First-principles data

rev-vdW-DF2 gives Al(CH3CH(CH2)CH3)(dmap) adsorbed on Al-terminated Ni2Al3(10-11) (dmap: 1-dimethylamino-2-propoxide) a shortest Al-Al bond length at the adsorbate/surface interface of 2.55 Å, a shortest adsorbate-to-substrate O–Al bond distance of 1.92 Å, an Al–C bond length in the adsorbate of 2.00 Å, a longest C–C bond in the adsorbed species of 1.54 Å, an Al–O bond length in the adsorbate of 1.89 Å and a C–O bond length in the adsorbate of 1.45 Å.
rev-vdW-DF2 gives Al(CH3CH(CH2)CH3)2(CH3) adsorbed on Al-terminated D023-ZrAl3(110) (remark: some starts fell apart, so it may be short-lived) a shortest Al-Al bond length at the adsorbate/surface interface of 2.63 Å, a shortest adsorbate-to-substrate Al–Zr bond distance of 3.06 Å, a shortest adsorbate-to-substrate C–Al bond distance of 2.16 Å, a longest intra-adsorbate Al-C bond length of 2.26 Å and a longest C–C bond in the adsorbed species of 1.54 Å.
rev-vdW-DF2 predicts that atomic Al adsorbed on Al/Ir-terminated IrAl(110) precovered with 9.8 Al per nm² (1.02 nm² surface supercell) (remark: the search may have missed a lower arrangement of the layer) has a shortest Al-Al bond length at the adsorbate/surface interface of 2.66 Å and a shortest adsorbate-to-substrate Al–Ir bond distance of 3.12 Å.